Calculated properties

In3AlP3Sb (space group Cm) | r2SCAN (remark: without LO-TO splitting) | highest phonon wavenumber at q = 0 (without LO–TO splitting) 399 1/cm
Cu3Au-type Ni3Sn | PET-OMat-S (machine-learned potential) (remark: without LO-TO splitting) | highest phonon wavenumber at q = 0 (without LO–TO splitting) 251 1/cm
Mg6Bi2N (space group Fm-3m, No. 225) | WC (remark: without LO-TO splitting) | highest phonon wavenumber at q = 0 (without LO–TO splitting) 395 1/cm
NiSnF6 (space group R-3, No. 148) | PBEsol (remark: without LO-TO splitting) | highest phonon wavenumber at q = 0 (without LO–TO splitting) 574 1/cm
BaPtTeO6 (space group P312, No. 149) | r2SCAN+D3(BJ) (remark: without LO-TO splitting) | highest phonon wavenumber at q = 0 (without LO–TO splitting) 673 1/cm
GeSi2 (space group I4_1/amd, No. 141), under 1 GPa | PBEsol (remark: without LO-TO splitting) | highest phonon wavenumber at q = 0 (without LO–TO splitting) 488 1/cm
MgCu2GeSe3Te (space group Cm, No. 8), lattice parameters set to MgCu2SiSe3Te values | SevenNet-l3i5 (machine-learned potential) (remark: without LO-TO splitting) | highest phonon wavenumber at q = 0 (without LO–TO splitting) 285 1/cm
Sb4SeTe5 (space group C2/m, No. 12) | PBEsol (remark: without LO-TO splitting) | highest phonon wavenumber at q = 0 (without LO–TO splitting) 164 1/cm